Calculations on ordered FeS0.5Se0.5 [P-6m2, No. 187] (external pressure of 6 GPa) with DFT-PBEsol yield a D(E) averaged from about 0.2 eV below to about 0.2 eV above EF of 0.941 states/eV per atom and a ⟨vF⟩ of 2.683 10⁵ m/s. Calculations on Sn [P63/mmc, No. 194] with DFT (LDA) (remark: doubtful) yield a D(E) averaged from about 0.2 eV below to about 0.2 eV above EF of 0.056 states/eV per atom. With DFT-PBE, we obtain for HfFe5Sn2Ge2 [Cm, No. 8] (under biaxial strain of +1% in the (100) plane) a D(E) averaged from about 0.2 eV below to about 0.2 eV above EF of 0.694 states/eV per atom, a near-EF spin polarization of -27.92 %, a maximum site-projected spin moment of 2.474 μB, an E_strained − E_unstrained of 2.283 meV atom⁻¹ and an average in-plane stress (tensile positive) of 2.130 GPa. Calculations on Ac3Ge [P63/mmc, No. 194] with LAK (remark: doubtful) yield a D(E) averaged from about 0.2 eV below to about 0.2 eV above EF of 0.901 states/eV per atom. With DFT-PBEsol, we obtain for Li3In [I4/mmm, No. 139] a D(E) averaged from about 0.2 eV below to about 0.2 eV above EF of 0.378 states/eV per atom and a ⟨vF⟩ of 7.350 10⁵ m/s. Calculations on ScTe [Fm-3m, No. 225] with DFT (r2SCAN) yield a D(E) averaged from about 0.2 eV below to about 0.2 eV above EF of 0.760 states/eV per atom and a ⟨vF⟩ of 5.596 10⁵ m/s. Calculations on ScAuGe [P63mc, No. 186] (under biaxial strain of +3% in the (11-20) plane) with SCAN (remark: doubtful: the average over energy may be far from the value at the Fermi level itself, and can even change the other way) yield a D(E) averaged from about 0.2 eV below to about 0.2 eV above EF of 0.364 states/eV per atom. Calculations on a 2D form of TaMoSeTe3 (+0.5% in-plane uniaxial strain perpendicular to the shortest lattice vector) with LDA+SOC yield a D(E) averaged from about 0.2 eV below to about 0.2 eV above EF of 0.722 states/eV per atom. With DFT-PBE, we obtain for SnZn2Se2Te [P-3m1, No. 164] a D(E) averaged from about 0.2 eV below to about 0.2 eV above EF of 0.154 states/eV per atom. With DFT (LDA), we obtain for Hf5C2N3 [R-3m, No. 166] (-4.5% biaxial (0001) strain at constant perpendicular cell length) a D(E) averaged from about 0.2 eV below to about 0.2 eV above EF of 0.213 states/eV per atom. Calculations on TiWSi4 [Amm2] with PBE+rVV10L yield a D(E) averaged from about 0.2 eV below to about 0.2 eV above EF of 0.576 states/eV per atom. Calculations on Ga2B2AsSb3 [Pm, No. 6] with rev-vdW-DF2 yield a D(E) averaged from about 0.2 eV below to about 0.2 eV above EF of 0.135 states/eV per atom. With AM05, we obtain for TaNbN2 [Pmm2] (at 3 GPa) a D(E) averaged from about 0.2 eV below to about 0.2 eV above EF of 0.068 states/eV per atom. Calculations on AlMoCo6 [P-6m2, No. 187] with revPBE yield a D(E) averaged from about 0.2 eV below to about 0.2 eV above EF of 1.129 states/eV per atom, a near-EF spin polarization of -65.96 % and a maximum site-projected spin moment of 1.059 μB. With PW91, we obtain for ZnNiPCl [I-4m2] (at 3 GPa) a D(E) averaged from about 0.2 eV below to about 0.2 eV above EF of 0.548 states/eV per atom. With DFT-PBE, we obtain for HfNb3N4 [R-3m, No. 166] a D(E) averaged from about 0.2 eV below to about 0.2 eV above EF of 0.429 states/eV per atom.